Relaxed structures from a DFT study of interstitial As at the 30° Shockley partial in Si (Fd-3m)

They can include metastable forms and reference structures, such as a clean host or a free molecule. Learned potentials proposed many of the starting structures, and made any amorphous part.

The defect in the perfect supercell (AsSi576, charge +2, net moment 1 μB), relaxed in r2SCAN:
577
Lattice="20.0042 -18.8602 0 20.0042 18.8602 0 0 0 15.3993" pbc="T T T"
Si 20.002 -16.501 0.004
Si 22.225 -15.717 0.004
Si 15.556 -13.357 0.004
Si 22.22 -13.361 0.005
Si 17.779 -12.573 0.004
Si 24.442 -12.577 0.007
Si 11.114 -10.215 0.003
Si 17.776 -10.216 0.005
Si 24.431 -10.22 0.011
Si 13.335 -9.429 0.004
Si 19.997 -9.43 0.007
Si 26.65 -9.43 0.023
Si 13.335 -7.072 0.003
Si 19.993 -7.073 0.007
Si 26.591 -7.076 0.045
Si 8.894 -6.286 0.002
Si 15.556 -6.287 0.004
Si 22.212 -6.284 0.012
Si 8.892 -3.929 0.003
Si 15.556 -3.93 0.004
Si 22.216 -3.928 0.008
Si 28.861 -3.899 0.029
Si 35.57 -3.917 0.014
Si 4.451 -3.141 0.002
Si 11.114 -3.144 0.003
Si 17.778 -3.144 0.005
Si 24.436 -3.137 0.014
Si 31.084 -3.111 0.049
Si 4.447 -0.784 0.003
Si 11.113 -0.786 0.003
Si 17.78 -0.788 0.002
Si 24.442 -0.781 0.008
Si 31.106 -0.756 0.018
Si 37.787 -0.781 0.004
Si 0.003 0.003 0.003
Si 6.669 0 0.003
Si 13.336 -0.003 0.003
Si 20.001 0 0.004
Si 26.663 0.009 0.012
Si 33.337 0.006 0.009
Si 6.665 2.357 0.005
Si 13.337 2.354 0.004
Si 20.005 2.357 0.002
Si 26.669 2.365 0.006
Si 33.339 2.364 0.004
Si 8.888 3.139 0.005
Si 22.227 3.144 0.003
Si 28.892 3.147 0.005
Si 35.562 3.146 0.004
Si 8.884 5.496 0.008
Si 22.231 5.501 0
Si 28.895 5.504 0.003
Si 11.107 6.275 0.004
Si 24.452 6.288 0.002
Si 31.117 6.289 0.003
Si 11.101 8.633 0.029
Si 17.797 8.638 0.004
Si 24.454 8.645 0
Si 26.676 9.431 0.002
Si 20.021 11.786 0.002
Si 26.677 11.788 0.001
Si 22.241 12.577 0.001
Si 22.233 14.933 0.002
Si 17.792 15.723 0.002
Si 28.777 -6.248 0.13
Si 13.36 11.766 0.095
Si 18.892 -15.715 1.929
Si 18.888 -13.359 1.929
Si 25.554 -13.362 1.931
Si 14.446 -12.572 1.929
Si 21.11 -12.574 1.931
Si 14.445 -10.215 1.929
Si 21.105 -10.218 1.933
Si 27.769 -10.221 1.939
Si 10.004 -9.429 1.927
Si 16.667 -9.43 1.93
Si 23.325 -9.43 1.937
Si 29.989 -9.433 1.946
Si 10.005 -7.072 1.927
Si 16.664 -7.073 1.93
Si 23.301 -7.073 1.948
Si 12.226 -6.286 1.928
Si 18.885 -6.287 1.932
Si 5.56 -3.928 1.927
Si 12.224 -3.929 1.928
Si 18.887 -3.931 1.93
Si 25.541 -3.922 1.942
Si 32.23 -3.914 1.944
Si 7.782 -3.143 1.927
Si 14.446 -3.145 1.928
Si 21.108 -3.142 1.933
Si 34.452 -3.133 1.935
Si 1.113 -0.784 1.927
Si 7.78 -0.786 1.928
Si 14.447 -0.788 1.928
Si 21.112 -0.785 1.93
Si 27.771 -0.768 1.941
Si 34.452 -0.776 1.932
Si 3.336 0.001 1.928
Si 10.002 -0.002 1.928
Si 16.669 -0.002 1.925
Si 23.333 0.003 1.933
Si 29.994 0.017 1.944
Si 36.676 0.005 1.929
Si 3.331 2.357 1.929
Si 10 2.355 1.929
Si 16.672 2.355 1.922
Si 23.338 2.36 1.928
Si 30.002 2.371 1.934
Si 36.673 2.362 1.929
Si 5.554 3.141 1.93
Si 12.223 3.139 1.927
Si 18.894 3.141 1.926
Si 25.559 3.148 1.931
Si 32.227 3.148 1.931
Si 12.224 5.496 1.929
Si 18.899 5.498 1.924
Si 25.563 5.504 1.927
Si 32.228 5.505 1.929
Si 7.772 6.282 1.933
Si 14.446 6.281 1.916
Si 21.12 6.286 1.924
Si 27.785 6.288 1.928
Si 14.455 8.64 1.917
Si 21.124 8.642 1.924
Si 27.787 8.645 1.926
Si 16.676 9.429 1.919
Si 23.345 9.431 1.925
Si 16.674 11.784 1.923
Si 23.348 11.788 1.924
Si 18.899 12.577 1.917
Si 25.569 12.575 1.926
Si 18.899 14.934 1.926
Si 21.121 15.72 1.926
Si 29.986 -7.078 1.968
Si 25.511 -6.278 1.967
Si 32.201 -6.269 1.956
Si 27.759 -3.122 1.956
Si 17.781 -0.789 3.849
Si 20.006 2.356 3.85
Si 15.559 3.137 3.845
Si 15.564 5.495 3.838
Si 22.232 5.5 3.848
Si 17.785 6.284 3.846
Si 17.789 8.641 3.844
Si 24.456 8.644 3.849
Si 13.332 9.425 3.837
Si 20.011 9.43 3.845
Si 13.347 11.78 3.84
Si 20.012 11.787 3.84
Si 26.681 11.788 3.848
Si 15.564 12.579 3.845
Si 22.235 12.576 3.845
Si 22.232 14.932 3.849
Si 17.788 15.722 3.85
Si 20.003 -16.501 3.853
Si 22.226 -15.717 3.854
Si 15.557 -13.357 3.854
Si 22.222 -13.36 3.855
Si 17.779 -12.573 3.854
Si 24.444 -12.575 3.856
Si 11.113 -10.214 3.853
Si 17.776 -10.216 3.856
Si 24.438 -10.218 3.859
Si 13.335 -9.429 3.854
Si 19.997 -9.43 3.858
Si 26.659 -9.43 3.862
Si 13.334 -7.072 3.854
Si 19.987 -7.073 3.862
Si 26.654 -7.074 3.869
Si 8.896 -6.286 3.851
Si 15.555 -6.287 3.855
Si 22.203 -6.283 3.87
Si 28.873 -6.278 3.881
Si 8.892 -3.929 3.852
Si 15.556 -3.93 3.854
Si 22.215 -3.927 3.861
Si 28.887 -3.921 3.866
Si 35.57 -3.925 3.852
Si 4.45 -3.142 3.851
Si 11.114 -3.144 3.853
Si 17.777 -3.145 3.853
Si 24.436 -3.136 3.866
Si 31.107 -3.131 3.864
Si 4.446 -0.785 3.852
Si 11.113 -0.787 3.853
Si 24.442 -0.779 3.86
Si 31.115 -0.775 3.859
Si 37.788 -0.782 3.852
Si 0.003 0.003 3.852
Si 6.669 -0.001 3.853
Si 13.335 -0.003 3.852
Si 20.001 -0.001 3.854
Si 26.661 0.012 3.864
Si 33.339 0.007 3.856
Si 6.665 2.356 3.854
Si 13.336 2.354 3.85
Si 26.668 2.367 3.858
Si 33.34 2.364 3.855
Si 8.888 3.14 3.853
Si 22.227 3.144 3.852
Si 28.891 3.15 3.86
Si 35.562 3.147 3.854
Si 8.886 5.497 3.855
Si 28.895 5.506 3.855
Si 11.109 6.281 3.852
Si 24.453 6.288 3.851
Si 31.117 6.289 3.854
Si 11.111 8.637 3.858
Si 26.678 9.431 3.851
Si 32.219 -6.278 5.734
Si 14.46 8.628 5.747
Si 18.893 -15.714 5.778
Si 18.89 -13.358 5.779
Si 25.556 -13.361 5.78
Si 14.446 -12.572 5.779
Si 21.112 -12.573 5.78
Si 14.445 -10.215 5.779
Si 21.108 -10.216 5.782
Si 27.775 -10.22 5.782
Si 10.003 -9.429 5.778
Si 16.666 -9.429 5.78
Si 23.33 -9.429 5.783
Si 29.995 -9.432 5.778
Si 10.003 -7.072 5.777
Si 16.662 -7.072 5.782
Si 23.326 -7.073 5.787
Si 30.002 -7.077 5.787
Si 12.224 -6.287 5.778
Si 18.881 -6.286 5.785
Si 25.547 -6.281 5.791
Si 5.561 -3.928 5.775
Si 12.223 -3.93 5.778
Si 18.886 -3.929 5.781
Si 25.552 -3.925 5.787
Si 32.234 -3.923 5.777
Si 7.782 -3.143 5.777
Si 14.445 -3.145 5.778
Si 21.107 -3.141 5.784
Si 27.772 -3.132 5.786
Si 34.455 -3.136 5.773
Si 1.114 -0.783 5.776
Si 7.78 -0.786 5.777
Si 14.446 -0.788 5.776
Si 21.11 -0.784 5.781
Si 27.778 -0.776 5.785
Si 34.455 -0.779 5.777
Si 3.337 0.001 5.777
Si 10.002 -0.002 5.777
Si 16.67 -0.008 5.773
Si 23.331 0.004 5.783
Si 30.002 0.004 5.785
Si 36.677 0.005 5.776
Si 16.675 2.347 5.765
Si 3.332 2.358 5.778
Si 10 2.355 5.777
Si 23.337 2.361 5.779
Si 30.006 2.362 5.783
Si 36.674 2.362 5.778
Si 5.555 3.142 5.778
Si 12.223 3.137 5.775
Si 18.895 3.14 5.774
Si 25.558 3.149 5.782
Si 32.228 3.147 5.779
Si 12.226 5.494 5.773
Si 18.901 5.497 5.768
Si 25.562 5.505 5.778
Si 32.228 5.504 5.779
Si 7.774 6.283 5.779
Si 14.45 6.272 5.761
Si 21.122 6.285 5.771
Si 27.784 6.29 5.78
Si 21.126 8.641 5.767
Si 27.786 8.646 5.777
Si 16.678 9.428 5.768
Si 23.347 9.431 5.772
Si 16.688 11.785 5.76
Si 23.354 11.788 5.765
Si 18.909 12.577 5.765
Si 25.573 12.575 5.771
Si 18.902 14.933 5.771
Si 21.124 15.72 5.774
Si 13.375 11.76 7.604
Si 20.004 -16.5 7.702
Si 22.227 -15.716 7.703
Si 15.557 -13.357 7.703
Si 22.223 -13.359 7.704
Si 17.779 -12.572 7.704
Si 24.446 -12.574 7.704
Si 11.113 -10.215 7.703
Si 17.777 -10.215 7.705
Si 24.44 -10.217 7.707
Si 13.334 -9.429 7.704
Si 19.998 -9.429 7.706
Si 26.662 -9.43 7.704
Si 13.332 -7.072 7.704
Si 19.996 -7.073 7.707
Si 26.658 -7.074 7.714
Si 8.893 -6.286 7.702
Si 15.553 -6.286 7.706
Si 22.217 -6.284 7.71
Si 28.875 -6.268 7.692
Si 8.891 -3.929 7.702
Si 15.555 -3.929 7.704
Si 22.218 -3.928 7.708
Si 28.888 -3.916 7.71
Si 35.576 -3.923 7.689
Si 4.452 -3.141 7.7
Si 11.113 -3.144 7.703
Si 17.776 -3.143 7.705
Si 24.439 -3.138 7.709
Si 31.114 -3.142 7.701
Si 4.448 -0.784 7.701
Si 11.112 -0.788 7.702
Si 17.779 -0.787 7.702
Si 24.444 -0.782 7.707
Si 31.12 -0.781 7.709
Si 37.791 -0.78 7.7
Si 0.005 0.004 7.701
Si 6.67 0 7.702
Si 13.335 -0.005 7.702
Si 20 0 7.704
Si 26.665 0.006 7.708
Si 33.341 0.007 7.701
Si 6.666 2.357 7.703
Si 13.337 2.352 7.698
Si 20.005 2.357 7.7
Si 26.67 2.363 7.706
Si 33.34 2.364 7.703
Si 8.889 3.139 7.702
Si 15.565 3.121 7.69
Si 22.226 3.145 7.703
Si 28.893 3.146 7.706
Si 35.563 3.147 7.702
Si 8.886 5.495 7.702
Si 15.578 5.473 7.67
Si 22.23 5.501 7.699
Si 28.895 5.503 7.704
Si 11.11 6.275 7.698
Si 17.792 6.279 7.693
Si 24.451 6.289 7.702
Si 31.117 6.288 7.704
Si 11.11 8.631 7.691
Si 17.801 8.637 7.684
Si 24.454 8.646 7.699
Si 13.335 9.406 7.664
Si 20.022 9.428 7.691
Si 26.676 9.432 7.701
Si 20.044 11.784 7.673
Si 26.676 11.789 7.7
Si 15.587 12.581 7.686
Si 22.255 12.577 7.688
Si 22.235 14.934 7.698
Si 17.794 15.723 7.696
Si 32.241 -6.255 9.472
Si 14.501 8.578 9.536
Si 18.894 -15.714 9.628
Si 18.89 -13.357 9.629
Si 25.555 -13.361 9.63
Si 14.446 -12.572 9.628
Si 21.113 -12.573 9.629
Si 14.445 -10.215 9.629
Si 21.108 -10.216 9.631
Si 27.762 -10.224 9.63
Si 10.003 -9.429 9.628
Si 16.666 -9.43 9.63
Si 23.33 -9.43 9.631
Si 10.002 -7.072 9.627
Si 16.665 -7.073 9.63
Si 23.326 -7.073 9.635
Si 29.984 -7.074 9.643
Si 12.223 -6.286 9.629
Si 18.886 -6.286 9.631
Si 25.547 -6.28 9.634
Si 5.56 -3.928 9.626
Si 12.223 -3.929 9.628
Si 18.887 -3.929 9.63
Si 25.548 -3.924 9.635
Si 32.25 -3.902 9.631
Si 7.782 -3.143 9.627
Si 14.445 -3.144 9.629
Si 21.108 -3.141 9.631
Si 27.769 -3.135 9.63
Si 34.471 -3.126 9.612
Si 1.117 -0.78 9.626
Si 7.779 -0.786 9.627
Si 14.446 -0.787 9.627
Si 21.111 -0.785 9.629
Si 27.777 -0.778 9.634
Si 34.457 -0.77 9.626
Si 3.339 0.003 9.627
Si 10.002 -0.003 9.628
Si 16.669 -0.004 9.627
Si 23.332 0.003 9.631
Si 30.001 0.002 9.63
Si 36.682 0.007 9.625
Si 3.333 2.36 9.628
Si 10 2.354 9.627
Si 16.673 2.353 9.623
Si 23.337 2.36 9.628
Si 30.006 2.361 9.631
Si 36.675 2.364 9.627
Si 5.556 3.143 9.628
Si 12.224 3.132 9.625
Si 18.894 3.14 9.625
Si 25.558 3.147 9.629
Si 32.228 3.146 9.628
Si 12.229 5.489 9.616
Si 18.9 5.497 9.62
Si 25.562 5.504 9.627
Si 32.228 5.503 9.628
Si 14.466 6.228 9.596
Si 7.775 6.28 9.627
Si 21.121 6.286 9.624
Si 27.784 6.289 9.628
Si 21.126 8.642 9.62
Si 27.785 8.646 9.626
Si 9.985 9.413 9.613
Si 16.702 9.427 9.613
Si 23.346 9.432 9.624
Si 16.755 11.788 9.579
Si 23.348 11.788 9.622
Si 18.961 12.581 9.596
Si 25.568 12.575 9.626
Si 18.908 14.937 9.618
Si 21.128 15.724 9.624
Si 13.795 11.582 10.958
Si 35.577 -3.884 11.543
Si 31.097 -3.141 11.546
Si 15.561 3.134 11.549
Si 15.57 5.491 11.542
Si 22.231 5.501 11.549
Si 17.79 6.279 11.546
Si 17.8 8.635 11.54
Si 24.455 8.645 11.55
Si 13.408 9.291 11.485
Si 20.019 9.43 11.545
Si 20.023 11.786 11.544
Si 15.755 12.637 11.538
Si 22.242 12.577 11.55
Si 22.233 14.934 11.55
Si 17.807 15.732 11.549
Si 20.005 -16.498 11.553
Si 22.228 -15.715 11.553
Si 15.556 -13.358 11.553
Si 22.222 -13.359 11.554
Si 17.779 -12.573 11.553
Si 24.445 -12.575 11.555
Si 11.113 -10.215 11.552
Si 17.776 -10.216 11.554
Si 24.435 -10.218 11.558
Si 13.335 -9.429 11.553
Si 19.998 -9.43 11.555
Si 26.657 -9.432 11.558
Si 13.334 -7.072 11.553
Si 19.994 -7.073 11.556
Si 26.635 -7.076 11.569
Si 8.893 -6.286 11.552
Si 15.555 -6.287 11.554
Si 22.215 -6.284 11.558
Si 28.853 -6.258 11.579
Si 8.892 -3.929 11.552
Si 15.556 -3.93 11.553
Si 22.217 -3.928 11.557
Si 28.87 -3.906 11.567
Si 4.451 -3.141 11.551
Si 11.113 -3.144 11.553
Si 17.777 -3.144 11.554
Si 24.438 -3.138 11.558
Si 4.447 -0.784 11.552
Si 11.113 -0.787 11.553
Si 17.78 -0.787 11.552
Si 24.443 -0.781 11.556
Si 31.117 -0.775 11.557
Si 37.793 -0.773 11.551
Si 0.009 0.007 11.552
Si 6.67 0 11.553
Si 13.335 -0.003 11.552
Si 20.001 0 11.554
Si 26.664 0.006 11.557
Si 33.341 0.004 11.552
Si 6.666 2.358 11.553
Si 13.337 2.354 11.551
Si 20.005 2.357 11.551
Si 26.669 2.363 11.555
Si 33.339 2.363 11.554
Si 8.89 3.139 11.554
Si 22.226 3.144 11.552
Si 28.892 3.147 11.554
Si 35.563 3.145 11.553
Si 8.882 5.498 11.554
Si 28.895 5.504 11.553
Si 11.118 6.251 11.554
Si 24.452 6.289 11.551
Si 31.117 6.288 11.553
Si 11.094 8.637 11.56
Si 26.676 9.432 11.551
Si 26.677 11.789 11.551
Si 31.589 -7.607 11.689
Si 18.891 -15.717 13.478
Si 18.888 -13.36 13.479
Si 25.553 -13.36 13.48
Si 14.446 -12.572 13.478
Si 21.111 -12.575 13.479
Si 14.445 -10.215 13.478
Si 21.106 -10.218 13.481
Si 27.749 -10.221 13.491
Si 10.003 -9.429 13.477
Si 16.667 -9.43 13.479
Si 23.327 -9.43 13.483
Si 29.98 -9.439 13.52
Si 10.003 -7.072 13.477
Si 16.665 -7.073 13.479
Si 23.317 -7.074 13.485
Si 12.225 -6.286 13.478
Si 18.886 -6.286 13.48
Si 25.534 -6.278 13.496
Si 5.56 -3.928 13.476
Si 12.224 -3.929 13.478
Si 18.887 -3.93 13.479
Si 25.542 -3.923 13.487
Si 32.204 -3.814 13.509
Si 7.782 -3.142 13.477
Si 14.446 -3.144 13.478
Si 21.108 -3.142 13.481
Si 27.76 -3.128 13.495
Si 34.466 -3.143 13.485
Si 1.115 -0.782 13.477
Si 7.78 -0.785 13.478
Si 14.447 -0.787 13.477
Si 21.111 -0.785 13.479
Si 27.774 -0.773 13.485
Si 34.445 -0.777 13.48
Si 3.338 0.002 13.477
Si 10.003 -0.001 13.478
Si 16.669 -0.004 13.477
Si 23.332 0.003 13.481
Si 29.998 0.006 13.482
Si 36.676 0 13.478
Si 3.332 2.359 13.478
Si 10.001 2.356 13.479
Si 16.673 2.353 13.475
Si 23.337 2.36 13.478
Si 30.004 2.364 13.478
Si 36.671 2.359 13.478
Si 5.556 3.143 13.479
Si 12.226 3.135 13.478
Si 18.894 3.141 13.475
Si 25.558 3.147 13.479
Si 32.227 3.147 13.479
Si 12.228 5.493 13.483
Si 18.9 5.497 13.473
Si 25.562 5.504 13.477
Si 32.228 5.504 13.478
Si 7.775 6.28 13.483
Si 14.45 6.278 13.464
Si 21.121 6.286 13.474
Si 27.784 6.289 13.477
Si 14.479 8.642 13.483
Si 21.125 8.642 13.473
Si 27.786 8.646 13.476
Si 16.7 9.421 13.47
Si 23.346 9.432 13.474
Si 16.709 11.772 13.5
Si 23.348 11.788 13.475
Si 18.924 12.58 13.475
Si 25.569 12.575 13.476
Si 18.902 14.937 13.477
Si 21.126 15.722 13.476
Si 29.818 -7.058 13.61
As 32.091 -6.209 13.661
Si 15.559 3.14 15.396
Si 15.565 5.499 15.394
Si 17.788 6.282 15.397
Si 13.323 9.415 15.39
Si 20.017 9.43 15.397
Si 15.569 12.591 15.392
